Computed values

Cd$_{2}$OTe in P$\bar{4}$m2, No. 115 | PBEsol (remark: doubtful: the cell and its end members may not have kept one structure) | ΔE$_{mix}$ vs. F$\bar{4}$3m CdTe and F$\bar{4}$3m CdO: 163.6 meV/atom